DFT results

formula  symmetry  functional  remark  result
SrPdCuZn intermetallic  R3m  r2SCAN  doubtful  c-axis Drude plasma frequency 2.991 eV; ρ0λ along c 31.45 10⁻¹⁶ Ω m²
IrPdGeSi  Pmn21  r2SCAN+rVV10  -  density of electronic states g(E) within roughly 0.2 eV on either side of the Fermi level 0.177 states/eV per atom